Q: What does DFT-PBEsol give for polar orthorhombic (Pca21) Hf0.5Zr0.5O2 with La on 6.25% of the cation sites, Ga on 6.25% of the cation sites and compensating vacancies on 3.12% of the O sites (stress-free, one quasi-random Hf14Zr14La2Ga2O62 cell, uniform polarization reversal with the polar and spacer layers swapping roles) (remark: the same calculation in r2SCAN+rVV10 missed its lab check; real films switch at far lower fields)?
A: The intrinsic switching field from the maximum slope of the energy path, forward is 8.9 MV/cm and the backward intrinsic coercive field (maximum-slope estimate from the switching path) is 5.5 MV/cm.

Q: What does DFT-PBEsol give for wurtzite AlN with Zn on 6.25% of the cation sites and W on 2.08% of the cation sites (stress-free, one quasi-random Al44Zn3WN48 cell, uniform polarization reversal through the layered hexagonal structure) (remark: the same calculation in r2SCAN+rVV10 missed its lab check; real films switch at far lower fields)?
A: The intrinsic switching field from the maximum slope of the energy path, forward is 24.1 MV/cm and the backward intrinsic coercive field (maximum-slope estimate from the switching path) is 24.9 MV/cm.

Task: estimate the DFT (LDA) result for the polar o-phase of HfO2 (space group Pca2_1) doped with V at 12.5% of cation sites and charge-balanced by vacancies on 3.12% of cation sites (zero pressure, single Hf27V4O64 SQS realization, uniform (no nucleation or domain walls) switching via Pbcm with through-plane O displacement past the cations) (remark: the same calculation in r2SCAN+rVV10 missed its lab check; real films switch at far lower fields).
Answer: intrinsic switching field from the maximum slope of the energy path, forward 17.4 MV/cm and backward intrinsic coercive field (maximum-slope estimate from the switching path) 25.2 MV/cm

Task: estimate the r2SCAN+rVV10 result for wurtzite AlN alloyed with Ca and Ti at 12.5% and 12.5% of the cation sites, respectively (σ = 0, Al36Ca6Ti6N48 SQS (one configuration), homogeneous P reversal, wurtzite → h-BN-like → inverted wurtzite) (remark: this method missed its lab check; real films switch at far lower fields).
Answer: intrinsic switching field from the maximum slope of the energy path, forward 22.5 MV/cm and backward intrinsic coercive field (maximum-slope estimate from the switching path) 20.2 MV/cm

Task: estimate the r2SCAN+rVV10 result for vacancy-compensated Al-doped Pca2₁ ZrO2, Al on 6.25% of cation sites and vacancies on 1.56% of O sites ((001) film with εxx = εyy = +1% in the film plane, one Zr30Al2O63 SQS supercell, homogeneous reversal via space group Pbcm, O atoms traversing the cation planes) (remark: this method missed its lab check; real films switch at far lower fields).
Answer: intrinsic switching field from the maximum slope of the energy path, forward 16.6 MV/cm and backward intrinsic coercive field (maximum-slope estimate from the switching path) 13.0 MV/cm

Q: What does r2SCAN+rVV10 give for ZrO2 (polar orthorhombic, No. 29) doped with Ta on 12.5% of cation sites and N on 6.25% of anion sites (mechanically free, single SQS configuration Zr28Ta4O60N4, uniform polarization flip, spacer layers turn polar and polar layers turn into spacers) (remark: this method missed its lab check; another path to the same state is lower; real films switch at far lower fields)?
A: The intrinsic switching field from the maximum slope of the energy path, forward is 13.0 MV/cm and the backward intrinsic coercive field (maximum-slope estimate from the switching path) is 8.6 MV/cm.

Task: estimate the r2SCAN+rVV10 result for orthorhombic (oIII, Pca2_1) HfO2 with 1.56% of its oxygen sites left vacant without charge compensation ((001) film at +2% biaxial strain, Hf32O63 cell, uniform polarization reversal with the polar and spacer layers swapping roles) (remark: this method missed its lab check; the path passes a structure below both polar states; real films switch at far lower fields).
Answer: intrinsic switching field from the maximum slope of the energy path, forward 35.7 MV/cm and backward intrinsic coercive field (maximum-slope estimate from the switching path) 28.8 MV/cm

Task: estimate the DFT-PBEsol result for wurtzite AlN containing 8.33 at.% lutetium relative to total cations ((0001) thin film, in-plane biaxial strain +3%, one Al44Lu4N48 quasirandom supercell, homogeneous ferroelectric switching along the path through the planar h-BN-like configuration) (remark: the same calculation in r2SCAN+rVV10 missed its lab check; real films switch at far lower fields).
Answer: intrinsic switching field from the maximum slope of the energy path, forward 18.8 MV/cm and backward intrinsic coercive field (maximum-slope estimate from the switching path) 18.7 MV/cm

Q: What does DFT-r2SCAN give for vacancy-compensated Mg-doped Pca2₁ Hf0.5Zr0.5O2, Mg on 3.12% of cation sites and vacancies on 1.56% of O sites (Zr16Hf15MgO63 SQS (one configuration), (111) film strained biaxially by +2%, collective polarization reversal, o-t-o path) (remark: the same calculation in r2SCAN+rVV10 missed its lab check; real films switch at far lower fields)?
A: The intrinsic switching field from the maximum slope of the energy path, forward is 9.1 MV/cm and the backward intrinsic coercive field (maximum-slope estimate from the switching path) is 4.8 MV/cm.

Task: estimate the DFT-r2SCAN result for vacancy-compensated Ba-doped Pca2₁ HfO2, Ba on 6.25% of cation sites and vacancies on 3.12% of O sites (zero pressure, single Hf30Ba2O62 SQS realization, uniform (no nucleation or domain walls) switching via Pbcm with through-plane O displacement past the cations) (remark: the same calculation in r2SCAN+rVV10 missed its lab check; real films switch at far lower fields).
Answer: intrinsic switching field from the maximum slope of the energy path, forward 18.1 MV/cm and backward intrinsic coercive field (maximum-slope estimate from the switching path) 18.2 MV/cm

Task: estimate the DFT-r2SCAN result for polar orthorhombic (Pca21) ZrO2 with La on 6.25% of the cation sites, Ce on 3.12% of the cation sites and compensating vacancies on 1.56% of the O sites (stress-free, one quasi-random Zr29La2CeO63 cell, uniform polarization reversal with the polar and spacer layers swapping roles) (remark: the same calculation in r2SCAN+rVV10 missed its lab check; real films switch at far lower fields).
Answer: intrinsic switching field from the maximum slope of the energy path, forward 6.8 MV/cm and backward intrinsic coercive field (maximum-slope estimate from the switching path) 5.1 MV/cm

Q: What does DFT-PBEsol give for cation-deficient wurtzite GaN with 6.25% of cation sites vacant to compensate Ti on 18.8% of cation sites (σ = 0, Ga36Ti9N48 SQS (one configuration), homogeneous P reversal, wurtzite → h-BN-like → inverted wurtzite) (remark: the same calculation in r2SCAN+rVV10 missed its lab check; real films switch at far lower fields)?
A: The intrinsic switching field from the maximum slope of the energy path, forward is 27.5 MV/cm and the backward intrinsic coercive field (maximum-slope estimate from the switching path) is 16.4 MV/cm.

Task: estimate the DFT-r2SCAN result for polar o-HfO2 with 12.5% of the cations replaced by Al, placed by filling adjacent cation planes normal to its b axis in turn, and 3.12% of the O sites vacant for compensation (unclamped Hf28Al4O62 supercell, homogeneous polarization inversion via centrosymmetric Pbcm, O shifting across the cation planes) (remark: the same calculation in r2SCAN+rVV10 missed its lab check; includes an atom's hop to another site; real films switch at far lower fields).
Answer: intrinsic switching field from the maximum slope of the energy path, forward 19.0 MV/cm and backward intrinsic coercive field (maximum-slope estimate from the switching path) 28.3 MV/cm

Task: estimate the DFT-PBEsol result for polar orthorhombic (Pca21) HfO2 with Ti on 6.25% of the cation sites ((111) film, +2% biaxial strain, Hf30Ti2O64 SQS cell, homogeneous polarization switching with polar and spacer layers interchanged) (remark: the same calculation in r2SCAN+rVV10 missed its lab check; real films switch at far lower fields).
Answer: intrinsic switching field from the maximum slope of the energy path, forward 10.7 MV/cm and backward intrinsic coercive field (maximum-slope estimate from the switching path) 10.8 MV/cm

Task: estimate the DFT (LDA) result for wurtzite Al0.67Sc0.33N carrying Be on the cation sublattice at 8.33% site occupancy and O on the anion sublattice at 8.33% site occupancy (σ = 0, Al28Sc16Be4N44O4 SQS (one configuration), homogeneous P reversal, wurtzite → h-BN-like → inverted wurtzite) (remark: the same calculation in r2SCAN+rVV10 missed its lab check; real films switch at far lower fields).
Answer: intrinsic switching field from the maximum slope of the energy path, forward 7.1 MV/cm and backward intrinsic coercive field (maximum-slope estimate from the switching path) 8.2 MV/cm

Q: What does DFT-PBEsol give for vacancy-compensated Sr-doped Pca2₁ HfO2, Sr on 6.25% of cation sites and vacancies on 3.12% of O sites (zero pressure, single Hf30Sr2O62 SQS realization, uniform (no nucleation or domain walls) switching via Pbcm with through-plane O displacement past the cations) (remark: the same calculation in r2SCAN+rVV10 missed its lab check; real films switch at far lower fields)?
A: The intrinsic switching field from the maximum slope of the energy path, forward is 18.4 MV/cm and the backward intrinsic coercive field (maximum-slope estimate from the switching path) is 18.6 MV/cm.

Task: estimate the DFT-r2SCAN result for polar orthorhombic (Pca21) HfO2 with Ba on 3.12% of the cation sites and compensating vacancies on 1.56% of the O sites ((001) film at +2% biaxial strain, one quasi-random Hf31BaO63 cell, uniform polarization reversal through the tetragonal structure) (remark: the same calculation in r2SCAN+rVV10 missed its lab check; the tetragonal structure is no minimum here, so the path may pass by others; real films switch at far lower fields).
Answer: intrinsic switching field from the maximum slope of the energy path, forward 15.0 MV/cm and backward intrinsic coercive field (maximum-slope estimate from the switching path) 31.1 MV/cm

Q: What does DFT-r2SCAN give for polar orthorhombic (Pca21) ZrO2 with Ce on 18.8% of the cation sites (zero pressure, single Zr26Ce6O64 SQS realization, uniform (no nucleation or domain walls) switching via Pbcm with through-plane O displacement past the cations) (remark: the same calculation in r2SCAN+rVV10 missed its lab check; real films switch at far lower fields)?
A: The intrinsic switching field from the maximum slope of the energy path, forward is 12.7 MV/cm and the backward intrinsic coercive field (maximum-slope estimate from the switching path) is 12.3 MV/cm.

Q: What does DFT-r2SCAN give for polar orthorhombic HfO2 whose cation sites are 6.25% La and 6.25% Y, with 3.12% of the O sites vacant to compensate (σ = 0, Hf28La2Y2O62 SQS (one configuration), homogeneous P reversal through P4_2/nmc) (remark: the same calculation in r2SCAN+rVV10 missed its lab check; includes an atom's hop to another site; the tetragonal structure is distorted; real films switch at far lower fields)?
A: The intrinsic switching field from the maximum slope of the energy path, forward is 9.7 MV/cm and the backward intrinsic coercive field (maximum-slope estimate from the switching path) is 13.6 MV/cm.

Task: estimate the r2SCAN+rVV10 result for wurtzite GaN containing 16.7 at.% yttrium relative to total cations ((0001) thin film, in-plane biaxial strain +3%, one Ga40Y8N48 quasirandom supercell, homogeneous ferroelectric switching along the path through the planar h-BN-like configuration) (remark: this method missed its lab check; real films switch at far lower fields).
Answer: intrinsic switching field from the maximum slope of the energy path, forward 27.8 MV/cm and backward intrinsic coercive field (maximum-slope estimate from the switching path) 28.0 MV/cm

Q: What does DFT-r2SCAN give for wurtzite GaN alloyed with Mg and Si at 16.7% and 16.7% of the cation sites, respectively (σ = 0, Ga32Mg8Si8N48 SQS (one configuration), homogeneous P reversal, wurtzite → h-BN-like → inverted wurtzite) (remark: the same calculation in r2SCAN+rVV10 missed its lab check; real films switch at far lower fields)?
A: The intrinsic switching field from the maximum slope of the energy path, forward is 42.8 MV/cm and the backward intrinsic coercive field (maximum-slope estimate from the switching path) is 44.3 MV/cm.

Task: estimate the DFT-PBEsol result for polar orthorhombic (Pca21) Hf0.5Zr0.5O2 with Si on 6.25% of the cation sites (Hf15Zr15Si2O64 SQS (one configuration), (001) film strained biaxially by -2%, collective polarization reversal, o-t-o path) (remark: the same calculation in r2SCAN+rVV10 missed its lab check; real films switch at far lower fields).
Answer: intrinsic switching field from the maximum slope of the energy path, forward 16.4 MV/cm and backward intrinsic coercive field (maximum-slope estimate from the switching path) 9.4 MV/cm

Task: estimate the DFT (LDA) result for wurtzite GaN with Sc on 58.3% of the cation sites (stress-free, one quasi-random Sc28Ga20N48 cell, uniform polarization reversal through the layered hexagonal structure) (remark: the same calculation in r2SCAN+rVV10 missed its lab check; real films switch at far lower fields).
Answer: intrinsic switching field from the maximum slope of the energy path, forward 3.2 MV/cm and backward intrinsic coercive field (maximum-slope estimate from the switching path) 3.0 MV/cm

Task: estimate the r2SCAN+rVV10 result for polar orthorhombic (Pca21) HfO2 with Sr on 3.12% of the cation sites and compensating vacancies on 1.56% of the O sites (stress-free, one quasi-random Hf31SrO63 cell, uniform polarization reversal with oxygen crossing the cation planes, through Pbcm) (remark: this method missed its lab check; real films switch at far lower fields).
Answer: intrinsic switching field from the maximum slope of the energy path, forward 18.2 MV/cm and backward intrinsic coercive field (maximum-slope estimate from the switching path) 18.1 MV/cm

Task: estimate the DFT-PBEsol result for orthorhombic (oIII, Pca2_1) HfO2 with 1.56% of its oxygen sites left vacant without charge compensation (stress-free Hf32O63 supercell, uniform ferroelectric switching through the tetragonal phase) (remark: the same calculation in r2SCAN+rVV10 missed its lab check; real films switch at far lower fields).
Answer: intrinsic switching field from the maximum slope of the energy path, forward 18.1 MV/cm and backward intrinsic coercive field (maximum-slope estimate from the switching path) 18.3 MV/cm

Q: What does DFT-r2SCAN give for wurtzite GaN containing 66.7 at.% scandium relative to total cations (σ = 0, Sc32Ga16N48 SQS (one configuration), homogeneous P reversal, wurtzite → h-BN-like → inverted wurtzite) (remark: the same calculation in r2SCAN+rVV10 missed its lab check; real films switch at far lower fields)?
A: The intrinsic switching field from the maximum slope of the energy path, forward is 3.0 MV/cm and the backward intrinsic coercive field (maximum-slope estimate from the switching path) is 2.6 MV/cm.

Q: What does DFT-PBEsol give for vacancy-compensated Ba-doped Pca2₁ ZrO2, Ba on 3.12% of cation sites and vacancies on 1.56% of O sites ((111) film with εxx = εyy = -1% in the film plane, one Zr31BaO63 SQS supercell, homogeneous reversal via space group Pbcm, O atoms traversing the cation planes) (remark: the same calculation in r2SCAN+rVV10 missed its lab check; real films switch at far lower fields)?
A: The intrinsic switching field from the maximum slope of the energy path, forward is 15.7 MV/cm and the backward intrinsic coercive field (maximum-slope estimate from the switching path) is 14.9 MV/cm.

Task: estimate the DFT-r2SCAN result for wurtzite AlN containing 4.17 at.% ytterbium relative to total cations (σ = 0, Al46Yb2N48 SQS (one configuration), homogeneous P reversal, wurtzite → h-BN-like → inverted wurtzite) (remark: the same calculation in r2SCAN+rVV10 missed its lab check; real films switch at far lower fields).
Answer: intrinsic switching field from the maximum slope of the energy path, forward 30.7 MV/cm and backward intrinsic coercive field (maximum-slope estimate from the switching path) 30.7 MV/cm

Task: estimate the r2SCAN+rVV10 result for polar o-ZrO2 with 6.25% of the cations replaced by Y, placed by filling adjacent cation planes normal to its b axis in turn, and 1.56% of the O sites vacant for compensation (uniform P → −P switching, polar ↔ spacer layer conversion, unstressed Zr30Y2O63 cell) (remark: this method missed its lab check; real films switch at far lower fields).
Answer: intrinsic switching field from the maximum slope of the energy path, forward 7.5 MV/cm and backward intrinsic coercive field (maximum-slope estimate from the switching path) 6.6 MV/cm

Q: What does r2SCAN+rVV10 give for polar orthorhombic (Pca21) ZrO2 with Ge on 6.25% of the cation sites ((001) film with εxx = εyy = -2% in the film plane, one Zr30Ge2O64 SQS supercell, homogeneous reversal via space group Pbcm, O atoms traversing the cation planes) (remark: this method missed its lab check; real films switch at far lower fields)?
A: The intrinsic switching field from the maximum slope of the energy path, forward is 13.5 MV/cm and the backward intrinsic coercive field (maximum-slope estimate from the switching path) is 13.8 MV/cm.

Task: estimate the DFT-r2SCAN result for N-substituted o-Hf0.5Zr0.5O2 (Pca2₁, polar) with N on 3.12% of anion sites and compensating vacancies on 1.56% of O sites (mechanically free, single SQS configuration Hf16Zr16O61N2, uniform polarization flip, spacer layers turn polar and polar layers turn into spacers) (remark: the same calculation in r2SCAN+rVV10 missed its lab check; real films switch at far lower fields).
Answer: intrinsic switching field from the maximum slope of the energy path, forward 12.8 MV/cm and backward intrinsic coercive field (maximum-slope estimate from the switching path) 8.5 MV/cm

Task: estimate the DFT (LDA) result for HfO2:(Sc,Nb) in the polar Pca2₁ phase, on 3.12% and 3.12% of cation sites respectively (mechanically free, single SQS configuration Hf30ScNbO64, uniform polarization flip, spacer layers turn polar and polar layers turn into spacers) (remark: the same calculation in r2SCAN+rVV10 missed its lab check; another path to the same state is lower; real films switch at far lower fields).
Answer: intrinsic switching field from the maximum slope of the energy path, forward 20.9 MV/cm and backward intrinsic coercive field (maximum-slope estimate from the switching path) 21.0 MV/cm